Computed values

When SnO₂ (P42/mnm) doped on the Sn site at an atomic ratio W/(W + Sn) = 3.12% (8.6×10²⁰ cm⁻³) (periodic array of neutral dopants, at the undoped r2SCAN lattice, no spin-orbit coupling) is calculated with LAK on r²SCAN geometries (remark: not checked against measurements), the theoretical mean energy of the majority-spin W d level in the gap (above the valence band edge) is 1.51 eV, the theoretical bottom of the majority-spin W d level in the gap (above the valence band edge) is 1.50 eV, the theoretical top of the majority-spin W d level in the gap (above the valence band edge) is 1.52 eV, the filling of the majority-spin W d level in the gap is 100 % and the share on W of the majority-spin W d level in the gap is 70 %.
When heavily tungsten-doped β-Ga₂O₃ (C2/m) with dopants occupying 8.33% of the gallium sites (3.2×10²¹ atoms/cm³) (periodic array of neutral dopants, site beside 6 O, at the undoped r2SCAN lattice, site symmetry m, no spin-orbit coupling) is calculated with HSE06 on r²SCAN geometries (remark: not checked against measurements), the theoretical mean energy of the majority-spin W d level in the gap (above the valence band edge) is 3.62 eV, the theoretical bottom of the majority-spin W d level in the gap (above the valence band edge) is 3.17 eV, the theoretical top of the majority-spin W d level in the gap (above the valence band edge) is 3.84 eV, the filling of the majority-spin W d level in the gap is 100 % and the share on W of the majority-spin W d level in the gap is 79 %.
When SnO₂ (tetragonal, P42/mnm) with 6.25% W occupancy of the Sn site (1.7×10²¹ cm⁻³) (periodic array of neutral dopants, at the undoped r2SCAN lattice, no spin-orbit coupling) is calculated with TASK on r²SCAN geometries (remark: not checked against measurements; dopant states pin the Fermi level, so the carrier count is an estimate), the theoretical mean energy of the majority-spin W d level in the gap (above the valence band edge) is 2.28 eV, the theoretical bottom of the majority-spin W d level in the gap (above the valence band edge) is 2.18 eV, the theoretical top of the majority-spin W d level in the gap (above the valence band edge) is 2.35 eV, the filling of the majority-spin W d level in the gap is 100 % and the share on W of the majority-spin W d level in the gap is 74 %.